Q: What does PBEsol give for Ru substituting for Co at the coincidence interface of Si-terminated CoSi2(111) with Ru(0001) (one impurity atom per 0.86 nm², near-coincidence match of 7:13 surface cells, in-plane rotation 5.2°, misfit accommodated by straining the ruthenium 2% and 2%) (remark: not checked against measurements; an idealized interface, with no sites tried inside the Ru)?
A: The min E_seg vs. substitutional solute in bulk CoSi2 (E_seg < 0: segregation favored) is -1.36 eV.

Q: What does r²SCAN give for P substituting for Co at the Σ3 (112)[1-10] symmetric tilt grain boundary in fluorite CoSi2 (substituting for Co 3.2 Å from the boundary plane, one solute atom per 1.04 nm²) (remark: not checked against measurements)?
A: The segregation energy relative to a substitutional site in bulk CoSi2 (negative = favorable segregation) is 0.64 eV.

Task: estimate the r²SCAN result for Si-site Cl at the coincidence heterointerface of CoSi2(111) (Si termination) with TaN(0001) (WC prototype, Ta termination) (Si-site substitutional solute 2.4 Å off the interface plane, 1 solute per 0.86 nm², 7:12 surface-cell ratio, 10.9° in-plane rotation, TaN under -2.2% and -2.2% strain) (remark: not checked against measurements; an idealized interface, with no sites tried inside the TaN).
Answer: segregation energy relative to a substitutional site in bulk CoSi2 (negative = favorable segregation) -0.19 eV